Computed values

According to PBE0-D3(BJ) on r²SCAN+rVV10 geometries, one triplet O2 molecule in TiO2 in non-crystalline form (at one cell's bottleneck, in a ring of 4 Ti and 4 O atoms, centred 1.95 Å from the nearest atom of the undisturbed glass, closest contact O to Ti 2.26 Å) (remark: not checked against measurements; a learned potential made the glass; bonds of the glass change; the search can miss sites where the gas takes an electron or reacts; the gas is partly an ion, which semilocal DFT favours; a lower path may be missing) has a barrier to permeation (highest point of the easiest path through the glass, relative to the free gas) of 3.91 eV and a barrier to diffusion (highest point of the easiest path through the glass, relative to the lowest site) of 2.89 eV.
According to r²SCAN on r²SCAN+rVV10 geometries, one H2 molecule in GeSe in non-crystalline form (at one cell's bottleneck, centred 2.4 Å from the nearest atom of the undisturbed glass, closest contact H to Se 2.49 Å) (remark: not checked against measurements; a learned potential made the glass; the top is approximate, as no saddle converged) has a barrier to permeation (highest point of the easiest path through the glass, relative to the free gas) of 0.39 eV and a barrier to diffusion (highest point of the easiest path through the glass, relative to the lowest site) of 0.43 eV.
At the PBE0-D3(BJ) on r²SCAN+rVV10 geometries level, one triplet O2 molecule in amorphous MgSiO3 (at one cell's bottleneck, in a ring of 1 Mg, 4 Si and 5 O atoms, centred 1.8 Å from the nearest atom of the undisturbed glass, closest contact O to Mg 2.14 Å) (remark: not checked against measurements; a learned potential made the glass; the search can miss sites where the gas takes an electron or reacts; a lower path may be missing) shows a barrier to permeation (highest point of the easiest path through the glass, relative to the free gas) of 3.15 eV and a barrier to diffusion (highest point of the easiest path through the glass, relative to the lowest site) of 3.08 eV.
At the PBE0-D3(BJ) on r²SCAN+rVV10 geometries level, one H2 molecule in MgAl2O4 in non-crystalline form (at one cell's bottleneck, in a ring of 2 Al, 2 Mg and 4 O atoms, centred 1.86 Å from the nearest atom of the undisturbed glass, closest contact H to O 1.84 Å) (remark: not checked against measurements; a learned potential made the glass) shows a barrier to permeation (highest point of the easiest path through the glass, relative to the free gas) of 1.41 eV and a barrier to diffusion (highest point of the easiest path through the glass, relative to the lowest site) of 1.53 eV.
According to r²SCAN+rVV10, one Kr atom in InGaZnO4 in non-crystalline form (at one cell's bottleneck, in a ring of 3 Ga, 2 In, 1 Zn and 6 O atoms, centred 0.95 Å from the nearest atom of the undisturbed glass, closest contact Kr to Zn 2.45 Å) (remark: not checked against measurements; a learned potential made the glass; bonds of the glass change; one of the path's saddles is unconfirmed, so the barrier may be too low; a lower path may be missing) has a barrier to permeation (highest point of the easiest path through the glass, relative to the free gas) of 4.25 eV and a zero-point correction to the barrier to permeation of 0.02 eV.
At the r²SCAN+rVV10 level, one Ar atom in Ga2O3 in non-crystalline form (at one cell's bottleneck, in a ring of 5 Ga and 5 O atoms, centred 1.12 Å from the nearest atom of the undisturbed glass, closest contact Ar to O 2.57 Å) (remark: not checked against measurements; a learned potential made the glass; bonds of the glass change; a lower path may be missing) shows a barrier to permeation (highest point of the easiest path through the glass, relative to the free gas) of 4.06 eV, a barrier to diffusion (highest point of the easiest path through the glass, relative to the lowest site) of 2.62 eV and a zero-point correction to the barrier to permeation of 0.03 eV.
According to rev-vdW-DF2 on r²SCAN+rVV10 geometries, one He atom in As2Se3 in non-crystalline form (at one cell's bottleneck, centred 2.08 Å from the nearest atom of the undisturbed glass, closest contact He to Se 2.61 Å) (remark: not checked against measurements; a learned potential made the glass; a lower path may be missing) has a barrier to permeation (highest point of the easiest path through the glass, relative to the free gas) of 0.49 eV and a barrier to diffusion (highest point of the easiest path through the glass, relative to the lowest site) of 0.47 eV.
According to r²SCAN+rVV10, one NH3 molecule in amorphous SiO_x (x = 1.5) in a supercell of composition Si44O66 (at one cell's bottleneck, in a ring of 8 Si and 7 O atoms, centred 1.72 Å from the nearest atom of the undisturbed glass, closest contact H to O 1.90 Å) (remark: not checked against measurements; the glass is a bond-switching model; for the intact gas, which may also react with the glass) has a barrier to permeation (highest point of the easiest path through the glass, relative to the free gas) of 0.66 eV, a barrier to diffusion (highest point of the easiest path through the glass, relative to the lowest site) of 1.35 eV and a zero-point correction to the barrier to permeation of 0.15 eV.